Simulation summary

With r2SCAN, we obtain for BaNi7Al8 (R3m) (no spin) a density of 5.36 g/cm3, an atomisation energy per atom of 4.52 eV atom⁻¹ and a density of states at the Fermi energy of 0.486 per eV per atom.
With r2SCAN, we obtain for TlSr₂La₄Hf₁₀Se₆S₂₀ (C2/m) a density of 5.82 g/cm3, an energy above the lowest-energy combination of other phases of 1 meV atom⁻¹, an atomisation energy per atom of 5.66 eV atom⁻¹ and a density of states at the Fermi energy of 0.27 per eV per atom.
Calculations on LiZnSnSbO₆ (R3) with r2SCAN+rVV10 yield a density of 6.11 g/cm3, an energy above the lowest-energy combination of other phases of 50 meV atom⁻¹ and an atomisation energy per atom of 4.49 eV atom⁻¹.
Calculations on RhTiVO₆ (P4₂nm) with r2SCAN+U yield a density of 5.37 g/cm3 and an energy above the lowest-energy combination of other phases of 36 meV atom⁻¹.
Calculations on CsSc₂SnTe₂ (P3̄m1) with r2SCAN yield a density of 5.16 g/cm3, an energy above the lowest-energy combination of other phases of 115 meV atom⁻¹, an atomisation energy per atom of 3.85 eV atom⁻¹ and a density of states at the Fermi energy of 0.41 per eV per atom.
With r2SCAN, we obtain for Li₄Cu₂SbAsS₈ (Cm) a density of 3.19 g/cm3, an energy above the lowest-energy combination of other phases of 96 meV atom⁻¹ and an atomisation energy per atom of 3.36 eV atom⁻¹.
With r2SCAN+rVV10, we obtain for SbP2N4 (R3m) a density of 4.09 g/cm3 and an atomisation energy per atom of 4.45 eV atom⁻¹.
With r2SCAN+U, we obtain for CoRhO3 (R3c) a density of 6.88 g/cm3, an energy above the lowest-energy combination of other phases of 84 meV atom⁻¹ and a density of states at the Fermi energy of 0.32 per eV per atom.
Calculations on Ti₂Nb₂N₅ (Cmcm) with PBEsol yield a density of 6.18 g/cm3 and a density of states at the Fermi energy of 0.22 per eV per atom.
With r2SCAN, we obtain for Y₃NiAl₃Si₂ (P6̄2m) a density of 4.54 g/cm3, an energy above the lowest-energy combination of other phases of -14 meV atom⁻¹, an atomisation energy per atom of 4.89 eV atom⁻¹ and a density of states at the Fermi energy of 0.40 per eV per atom.
Calculations on Hf₄Mo₄C₇N (P6₃mc) with r2SCAN yield a density of 11.14 g/cm3, an energy above the lowest-energy combination of other phases of 71 meV atom⁻¹, an atomisation energy per atom of 7.31 eV atom⁻¹ and a density of states at the Fermi energy of 0.23 per eV per atom.
Calculations on NaLi2Ti8Ga7Al2 (Cmcm) with r2SCAN+rVV10 yield a density of 4.78 g/cm3, an energy above the lowest-energy combination of other phases of 19 meV atom⁻¹, an atomisation energy per atom of 4.07 eV atom⁻¹ and a density of states at the Fermi energy of 0.58 per eV per atom.
Calculations on Ni₅RuAl₃Te (P4/nmm) with r2SCAN yield a density of 7.03 g/cm3, an atomisation energy per atom of 4.72 eV atom⁻¹ and a density of states at the Fermi energy of 0.467 per eV per atom.
With r2SCAN+rVV10, we obtain for hcp cadmium a density of 8.81 g/cm3, an atomisation energy per atom of 1.33 eV atom⁻¹ and a density of states at the Fermi energy of 0.214 per eV per atom. Experimentally, it has a density of 8.65 g/cm³ (distorted hexagonal) and a cohesive energy of 1.16 eV per atom (sublimation energy).
With r2SCAN, we obtain for scandium nickel borocarbide (I4/mmm) a density of 5.42 g/cm3, an atomisation energy per atom of 6.07 eV atom⁻¹ and a density of states at the Fermi energy of 0.542 per eV per atom.
With r2SCAN+rVV10, we obtain for CsLa₄InTe₄ (P2/m) a density of 5.80 g/cm3, an atomisation energy per atom of 4.57 eV atom⁻¹ and a density of states at the Fermi energy of 0.239 per eV per atom.